Calculated properties

Pb3SnS4 (space group P4/mmm), Bi substituting for S (next to 2 Pb and 4 Sn), 25% Bi / MS2 / calculated gap between the highest occupied and lowest unoccupied levels: 0.000 eV
ordered MoSe1.5Te0.5 (space group P3m1), neutral Se vacancy (site 3 of 3), 24-atom cell / LDA / calculated gap between the highest occupied and lowest unoccupied levels: 0.000 eV
In3As2Sb (space group P3m1), neutral In-on-Sb antisite, 24-atom cell / PBE+D3 / calculated gap between the highest occupied and lowest unoccupied levels: 0.000 eV
In8N5P3 (space group P3m1) / PBEsol / calculated gap between the highest occupied and lowest unoccupied levels: 0.000 eV
ordered CdSe0.4Te0.6 (space group R3m), P substituting for Se (site 2 of 2), 25% P / PW91 / calculated gap between the highest occupied and lowest unoccupied levels: 0.000 eV
ordered Si0.875Ge0.125 (space group P-43m), neutral Si vacancy (next to 4 Si), 32-atom cell / PBE / calculated gap between the highest occupied and lowest unoccupied levels: 0.000 eV
Sn3Si4Ge7 (space group R3m), C substituting for Ge (site 2 of 7), 4.76% C / HSE06 / calculated gap between the highest occupied and lowest unoccupied levels: 0.125 eV
AlIn2NP2 (space group P3m1), neutral P-on-N antisite, 24-atom cell / PBE / calculated gap between the highest occupied and lowest unoccupied levels: 0.000 eV
ordered Ge0.1Si0.9 (space group Cm), In substituting for Si (site 1 of 9), 1 in 27 / LDA / calculated gap between the highest occupied and lowest unoccupied levels: 0.000 eV
sodium bismuthide (space group Fm-3m), neutral Bi vacancy, 32-atom cell / r2SCAN / calculated gap between the highest occupied and lowest unoccupied levels: 0.000 eV
SnSi6C7 (space group R3m), B substituting for C (site 2 of 7), 4.76% B / HSE06 (remark: doubtful: the moment doesn't fit the electron count, so bands are partly filled on this k-mesh) / calculated gap between the highest occupied and lowest unoccupied levels: 0.000 eV / total spin moment per cell: 0.556 μ_B / largest single-site spin moment (m_max): 0.105 μ_B
InSc2YN4 (space group I-4m2), Pb substituting for Sc (site 2 of 2), 1 in 8 / PBE (remark: doubtful: the moment doesn't fit the electron count, so bands are partly filled on this k-mesh) / calculated gap between the highest occupied and lowest unoccupied levels: 0.000 eV
zinc silicate (space group I-42d), neutral Si vacancy, 28-atom cell / HSE03 / calculated gap between the highest occupied and lowest unoccupied levels: 2.387 eV / total spin moment per cell: 4 μ_B / largest single-site spin moment (m_max): 0.776 μ_B
W4SeTe7 (space group Cm), As substituting for Te (site 6 of 7), 1 in 14 / HSE06 / calculated gap between the highest occupied and lowest unoccupied levels: 0.000 eV
SrMg2Bi2 (space group P-3m1), neutral Mg vacancy, 30-atom cell / PBE+D3 / calculated gap between the highest occupied and lowest unoccupied levels: 0.000 eV
chalcopyrite-type zinc tin antimonide, Ag substituting for Zn, 1 in 8 / PBEsol / calculated gap between the highest occupied and lowest unoccupied levels: 0.000 eV